Computed values

davidlloydite (Zn₃(AsO₄)₂·4H₂O) was studied in DFT (r2SCAN) (remark: without LO-TO splitting), where its highest zone-center phonon frequency equals 3505 cm⁻¹. FeNi₈ (space group I4/mmm) was studied in DFT (r2SCAN), where its rms displacement along one axis at 298 K (Fe) equals 0.063 Å and its rms displacement along one axis at 298 K (Ni) equals 0.063 Å. CdCsDyTe₃ (space group Cmcm) was studied in r2SCAN+rVV10 and r2SCAN, where its electron Frohlich coupling equals 1.79, its electron polaron binding equals 29 meV, its electron polaron mass equals 0.75 m_e, its hole Frohlich coupling equals 1.67, its hole polaron binding equals 27 meV and its hole polaron mass equals 0.61 m_e. Ba₃IrLaO₆ (space group R-3c) (calculated at 600 K) was studied in DFT (r2SCAN), where its frequency below which heat is carried in 100 nm grains (50%) equals 62 cm-1 and its frequency below which heat is carried in 100 nm grains (90%) equals 149 cm-1. MgS₂Zn (space group Pna2₁) was studied in DFT (r2SCAN), where its electronic permittivity equals 4.49, its ionic permittivity equals 2.88, its refractive index equals 2.12, its birefringence equals 0.022, its reflectance below the gap equals 0.129 and its electronic polarisability equals 10.8 Å³ per formula unit. Within DFT (r2SCAN), CN₅O₂Rb (space group Cc) is found to have a static dielectric constant of 4. Within DFT (r2SCAN), Cr₂S₄Zr (space group C2/m) is found to have a highest phonon frequency of 352 cm-1, a mean phonon frequency of 222 cm-1, a Debye temperature of the mean phonon frequency of 426 K, a widest phonon gap of 0 cm-1, a zero point energy of 41.3 meV/atom and an isochoric specific heat at 298 K of 0.487 J/(g K). Within DFT (r2SCAN), BaSrGeO4 (space group P212121) (at 300 K) is found to have a frequency below which heat is carried in 100 nm grains (50%) of 50 cm-1 and a frequency below which heat is carried in 100 nm grains (90%) of 284 cm-1. Within DFT (r2SCAN), O₆TiZr₂ (space group P4₂/mnm) is found to have a band gap's slope at 300 K (by vibrations at a fixed lattice) of -0.22 meV/K, a band gap's zero point shift (by vibrations at a fixed lattice) of -559 meV and a band gap's shift at 300 K (by vibrations at a fixed lattice) of -578 meV. Within DFT (r2SCAN), H₄Li₃Rh (space group Cmcm) is found to have a highest polar longitudinal frequency of 1903 cm-1. K₂MnO₁₁U₃ (space group R-3c) (calculated at 600 K) was studied in r2SCAN+U, where its lattice thermal conductivity within one 100 nm grain (a) equals 1.3 W/(m K), its lattice thermal conductivity within one 100 nm grain (b) equals 1.3 W/(m K) and its lattice thermal conductivity within one 100 nm grain (c) equals 1.3 W/(m K). A15 CoV₃ (calculated at 300 K) was studied in DFT (r2SCAN), where its frequency below which heat is carried (50%) equals 175 cm-1 and its frequency below which heat is carried (90%) equals 265 cm-1.